According to CHGNet 0.3.0 (machine-learned potential), Cr2S3 (R-3, No. 148) (+2.4% uniaxial strain along [0001], other dimensions held) has an energy relative to the unstrained cell of 1.871 meV/atom and a uniaxial stress, positive in tension of 1.392 GPa.

According to DFT-PBEsol, Mg4GeSiO8 (I-4, No. 82) (remark: doubtful) has a hole mass (harmonic mean over directions) of 3.489 m_e.

At the PBE+D3(BJ) level, TiSeTe (P-3m1, No. 164) (-2% biaxial strain in the (0001) plane) shows a density of states within about 0.2 eV of the Fermi level of 0.582 states/eV per atom, an energy relative to the unstrained cell of 5.891 meV/atom and a mean in-plane stress, positive in tension of -1.724 GPa.

At the r2SCAN+rVV10 level, TiTaSiGe (Pmm2, No. 25) (-1% uniaxial strain along [010]) shows a computed band gap of 0.00 eV.